First-principles data

Formula	Case	Functional	Remark	Result
gaseous CoCl(PMe3)	name: chloro(trimethylphosphine)cobalt	ωB97M-V//ωB97X-D3(BJ)	not checked against measurements	adiabatic ionization energy 7.06 eV
interstitial H in amorphous In-Ga-Zn oxide (In:Ga:Zn = 1:1:4)	156-atom sample no. 2	HISS	a learned potential made the glass; the activation energy is too high, to judge by measurements	long-range migration barrier from the deepest site (charge +1) 1.57 eV
gas-phase dissociative ionization e⁻ + InMe2(NC4H8) → InMe(NC4H8)⁺ + CH3 + 2 e⁻	ligand: pyrrolidino	ωB97M-V//ωB97X-D3(BJ)	not checked against measurements	thermochemical threshold energy at 0 K 8.79 eV
O2/Ir(111), clean surface	molecularly adsorbed at 0.98 per nm²	r2SCAN+rVV10	-	shortest bond from adsorbate O to surface Ir 1.96 Å; largest change in O-O bond length on adsorption 0.184 Å
S-decorated O vacancy near the interface of amorphous HfO2 on amorphous InGa3Zn2O8	in the amorphous HfO2, 0.2 Å away from interface 1	r²SCAN	one site in one model; includes a wider rearrangement of the stack; a lower structure may be missing; not checked against measurements	passivation reaction energy (negative if exothermic) exchanging atoms with orthorhombic S8 (Fermi level at mid-gap of amorphous InGa3Zn2O8) -1.43 eV; passivation reaction energy (negative if exothermic) from H2S, releasing H2 (Fermi level at mid-gap of amorphous InGa3Zn2O8) -1.15 eV
layered hexagonal (held flat) GaN with Gd on 16.7% of the cation sites	clamped to the wurtzite phase's (0001) plane at -3% biaxial strain, one quasi-random Ga40Gd8N48 cell	HSE06 on r2SCAN+rVV10 geometries	this method missed its lab check; 4f levels left out	calculated band gap (counting any defect levels) 2.28 eV
amorphous InGaZnO4 with a low mass density of 4.75 g cm⁻³	O atom (bonded to 1 In, 1 Ga and 1 Zn; 2.93 Å from the defect) at interstitial H (charge -1; as H on metal; nearest metals Ga at 1.6 Å, Zn at 2.4 Å, Ga at 3.3 Å, Zn at 3.4 Å and Zn at 3.5 Å)	r²SCAN	such values missed their lab check; a learned potential made the glass; usually not the lowest form at this charge	quadrupole coupling C_Q of ¹⁷O 4.27 MHz; field-gradient asymmetry η 0.34
attack by HF2⁻(aq) on the SiON model cluster Si(NH2)3-OSiH3 with rupture of the Si–O bond	associative pathway, 3 additional explicit waters, etchant concentration 1 mol/L	LC-ωPBE-D3(BJ)/SMD//B3LYP-D4	this method missed its lab check; probably overstates the barrier, as another protonated group would leave first	Gibbs energy barrier at 25 °C (largest rise from the reactants or any minimum reached first) 87.6 kJ/mol; log10 of the Eyring rate per bond in s⁻¹ (25 °C, 1 mol/L of etchant) -2.5